Computed values

The recoil ejection of HF from the surface of clean amorphous HfO2 after addition of HF at 10.0 nm⁻² (kick along the outward normal to the group HF as a whole, which has 1 F-Hf bond to the surface and whose F lies 1.84 Å below the highest atom, 1.19 nm² cell at 0 K) was studied in r2SCAN molecular dynamics (remark: not checked against measurements; may be off, as the trajectory didn't conserve energy well; a learned potential made the glass; the threshold for a recoil of one of its atoms alone could be quite different), where its threshold recoil energy equals 1.52 eV and its ratio of the threshold recoil energy to the frozen-atom removal energy equals 0.92.